Simulation summary

1. Sc2IrPt (#65), neutral H_{i} center, simulation box of 32 atoms: HSE density of electronic states g(E) within roughly 0.4 eV on either side of the Fermi level 0.353 states/eV per atom
2. TiPd4Al3 (11-20) (#166), slab thickness = 6.5 Å: HSE calculated band gap 0.00 eV
3. Rb2VSe5 (#5): GGA-PBEsol (remark: not the ground state) magnetic moment 0.09 Bohr magnetons per atom
4. β-GaS: B3PW91 calculated widest gap in the density of states around E_F 2.830 eV, calculated E_gap (HOMO-LUMO) 2.830 eV [measured: band gap = 2.5 eV]
5. Ni2PdCd4 (I4/mmm): GGA-PBEsol volume 15.9 Å³ per atom
6. V8O (P42/mnm): r²SCAN density of electronic states g(E) within roughly 0.4 eV on either side of the Fermi level 0.877 states/eV per atom, isotropic shear modulus μ (Hill approximation) 69.68 GPa, VRH-averaged elastic modulus E 188.2 GPa, C11 310.2 GPa, C12 169.8 GPa, C13 149.8 GPa
7. Y4Zn2Ge2AsN7 (#1), middle dopant pair: LDA (remark: doubtful: it includes the strain energy of another functional's geometry) energy of the pair relative to the two isolated defects 2.415 eV
8. wolframite-type GaTaO4 (010), slab thickness = 11.2 Å: r2SCAN+rVV10 EA 4.19 eV
9. HCuOF (#14), Zn_{Cu} center, 1/8 substitution: r2SCAN+D4 substitutional energy -2.01 eV
10. ScSiTe3 (#162): N12 reciprocal of the direction-averaged inverse hole effective mass 0.290 m_0
11. ZrPt3Se5Te3 (P3m1), neutral Se vacancy (site 1 of 5), 36-atom cell, from the pure elements: r2SCAN+rVV10 formation energy E_f 2.03 eV
12. CaSnO3 (110) (#63), slab thickness = 6.0 Å: r2SCAN+D3(BJ)-ATM EA 3.09 eV
13. SrCuO2 (#63): HSEsol density of electronic states g(E) within roughly 0.4 eV on either side of the Fermi level 0.126 states/eV per atom
14. SrPb3Ba2B2N6 (#107): r²SCAN reciprocal of the direction-averaged inverse hole effective mass 0.298 m_0, median optical transition energy E_med 3.976 eV
15. ordered Cs0.5K1.5CuP (#6), neutral V_{Cs} center, simulation box of 32 atoms: r²SCAN calculated widest gap in the density of states around E_F 1.089 eV, calculated E_gap (HOMO-LUMO) 0.000 eV
16. ordered W0.5Mo0.5SSe0.5Te0.5 (#156), neutral V_{Te} center (site 2 of 2), 36-atom supercell, referenced to the pure elements: HSE (remark: doubtful: it includes the strain energy of another functional's geometry) formation energy E_f 1.51 eV